Computed values

Q: What does r2SCAN+rVV10 give for a C atom (bonded to 3 H and Al, and to Rh of the surface) of intact adsorbed AlMeCl2 on pristine Rh(111) (surface coverage 1.01 nm⁻²)?
A: The shortest bond length C-H is 1.09 Å, the longest bond length C-H is 1.11 Å, the bond length C-Al is 2.25 Å, the bond length C-Rh (to the surface) is 2.16 Å and the height above the adsorbate-free surface's top heavy atom is 2.3 Å.

Task: estimate the harmonic transition-state theory on r2SCAN+rVV10//rev-vdW-DF2 result for the reaction CHNH* → CNH* + H* on Co/Si-terminated CoSi(100) (remark: the same calculation in rev-vdW-DF2 missed its lab check on barriers; the slab's lower magnetic state isn't used).
Answer: log10 of the forward rate constant in s⁻¹ (200 °C) 5.9, log10 of the forward rate constant in s⁻¹ (300 °C) 7.5, log10 of the forward rate constant in s⁻¹ (400 °C) 8.6 and log10 of the backward rate constant in s⁻¹ (300 °C, per site at unit coverages) 6.7

Task: estimate the r2SCAN-D4/SMD//B3LYP-D4 with 12 explicit outer waters result for the formation of [WO2(O2)(OH)]⁻ and H2O from [WO3(OH)]⁻ and H2O2 in aqueous media (ligand, in any protonation state: peroxide) (remark: not checked against measurements, and ωB97M-V/SMD's mean absolute error on binding constants is 1.8 log units).
Answer: log10 of the equilibrium constant at 25 °C 4.0

Q: What does ωB97X-D3(BJ) give for gaseous GeMe3⁺ (singlet, cation of: trimethylgermanium)?
A: The Hirshfeld charge on the Ge atom is 0.72 e and the Hirshfeld charge on each methyl ligand is 0.09 e.

Task: estimate the DFT (PBEsol) result for hexagonal wurtzite AlN having Ca on 12.5% of its cation sites and compensating vacancies on 4.17% of its N sites (fully relaxed Al42Ca6N46 supercell, one special quasi-random structure).
Answer: static permittivity perpendicular to c (at fixed strain) 9.99 and static permittivity along c (at fixed strain) 12.15

Task: estimate the B3LYP-D4/C-PCM result for the aqueous cleavage of the Si-O bond of Si(CH3)-O at a corner of the cage Si4O6, whose other corners bear H (a cluster model of a low-k organosilicate) by water (helped by H3PO4) (3 further explicit waters, etchant at 1 mol/L, direct path with no adduct) (remark: this method missed its lab check).
Answer: Gibbs energy rise at 25 °C (between the two points that set ωB97M-V's barrier) 64.3 kJ/mol

Q: What does r2SCAN+rVV10 give for a surface In atom (bonded to 4 O, and to Cl of the adsorbate; 1.4 Å below the adsorbate-free surface's top heavy atom) beside intact adsorbed Si2Cl6 on InGaZnO4 (amorphous, 6.9 surface OH per nm²) (surface coverage 0.86 nm⁻²) (remark: one small patch, and a learned potential made the glass; the surface is metastable, as it has a lower form; at best metastable, as a reacted form is lower; a bond of the surface opens)?
A: The shortest bond length In-O is 2.00 Å, the longest bond length In-O is 2.15 Å and the bond length In-Cl (to the adsorbate) is 2.79 Å.

Task: estimate the r2SCAN+rVV10 result for Rh_3 on TiN(111) with the next N plane completely substituted by NH groups (energetically preferred 3D or upright adsorption geometry) (remark: an idealized termination).
Answer: shortest Rh-Rh distance within the cluster 2.31 Å, shortest distance to a surface N atom 2.06 Å, net Bader charge on the cluster 0.13 e, net Hirshfeld spin moment on the cluster 2.8 μB and adhesion energy against the free cluster frozen in this shape (positive if bound) 2.58 eV

Q: What does hybrid DFT (HSE06) give for Sb on Ga's site in GaAl7N8 (Cm) (an ordered alloy) (remark: a charge may not be stable; the host's gap may be too narrow)?
A: The transition level above valence band (0/-1) is 4.69 eV, the transition level below conduction band (0/-1) is 0.54 eV, the transition level above valence band (-1/-2) is 4.80 eV and the transition level below conduction band (-1/-2) is 0.43 eV.

Task: estimate the RPBE result for Sb at the Ni position (Sb_{Ni}) in B31 nickel monosilicide (remark: not checked against measurements).
Answer: lowest principal value of the elastic dipole (positive if it expands the crystal) 15.5 eV, middle principal value of the elastic dipole (positive if it expands the crystal) 19.7 eV and highest principal value of the elastic dipole (positive if it expands the crystal) 23.1 eV

Q: What does DFT (r2SCAN) give for Zn at the Hf position (Zn_{Hf}) in hafnon (hafnium silicate) (charge -2, atom: Si with 4 O at 1.60 to 1.64 Å, 3.0 Å from the defect)?
A: The Bader charge of Si (ground state) is 3.22 e and the change in the Bader charge of Si (from the perfect crystal) is 0.01 e.

Q: What does r2SCAN on r2SCAN+rVV10 geometries give for a surface Ru atom (bonded to 9 Ru, and to Si of the adsorbate; 1.2 Å below the adsorbate-free surface's top heavy atom) beside reacted SiI4 (split into ISi (on O and Ru) and 3 × I (on Ru)) on Ru(0001) slab with an ordered (2×2) overlayer of O adatoms in threefold hcp positions (¼ monolayer) (surface coverage 0.99 nm⁻²) (remark: other products may be lower)?
A: The Bader charge of Ru (ground state) is -0.26 e and the Bader charge of Ru (with the core hole, counting its charge) is -0.55 e.